Formula	Symmetry	Method	Remark	ω$_{max}$(Γ) [cm⁻¹]
Ag$_{2}$TaSbO$_{6}$	Fm-3m	DFT-r2SCAN	has imaginary modes; without LO-TO splitting	931
YNiGa4	Cmcm	DFT-r2SCAN	without LO-TO splitting	280